interstitial Ir atom in amorphous hydrogenated silicon carbonitride, a-SiCN:H, containing 21 at.% H, lowest-energy site per supercell, averaged over supercells / PBEsol on r2SCAN geometries (remark: not checked against measurements; the glass is a bond-switching model; the guest binds to a flaw of the glass in some cells; inside a band) / transition level above valence band (+3/+1) -0.29 eV
cubic Y2O3, substitutional N impurity at the O site (N_{O}), M_tot = 1 μ_B at q = 0, M_tot = 0 μ_B at q = -1 / HISS (remark: this method missed its lab check) / transition level above valence band (0/-1) 3.19 eV / transition level below conduction band (0/-1) 3.23 eV
MgZn7Se8 (F-43m), interstitial Cr (Cr_{i}), ordered phase of the alloy / r2SCAN with HSE06 band edges (remark: a lower state may be missing; less sure for a partly filled d or f shell; the host's gap may be too narrow) / transition level above valence band (+2/+1) 0.84 eV / transition level below conduction band (+2/+1) 1.65 eV
hexagonal La2O3 (P-3m1), Cr on La's site, net spin 2 μB at charge +1 and 3 μB at charge 0 / DD-r2SCAN / transition level above valence band (+1/0) 3.08 eV / transition level below conduction band (+1/0) 2.95 eV